{"compound": "RuAl4", "space_group": "No. 114", "system": "(111) surface", "method": "DFT-r2SCAN", "E_surf [J m-2]": 1.50}
{"compound": "Zr4Al3", "space_group": "No. 191", "system": "(11-22) surface", "method": "DFT-r2SCAN", "E_surf [J m-2]": 2.04}
{"compound": "Pt5CdSi", "space_group": "P4/mmm", "system": "(113) surface", "method": "DFT-r2SCAN", "E_surf [J m-2]": 1.64}
{"compound": "YAg8", "space_group": "No. 139", "system": "(411) surface", "method": "DFT-r2SCAN", "E_surf [J m-2]": 0.95}
{"compound": "Bi15Sc16RuS48", "space_group": "R3", "system": "(0001) surface", "method": "DFT-r2SCAN", "E_surf [J m-2]": 0.45}
{"compound": "Cd3TeS2", "space_group": "No. 9", "system": "(33-1) surface", "method": "r2SCAN+rVV10", "E_surf [J m-2]": 0.49}
{"compound": "RuIr3O8", "space_group": "No. 71", "system": "(001) surface", "method": "DFT-r2SCAN", "E_surf [J m-2]": 1.65}
{"compound": "La3YO6", "space_group": "Ia-3", "system": "(110) surface", "method": "DFT-r2SCAN", "E_surf [J m-2]": 0.96}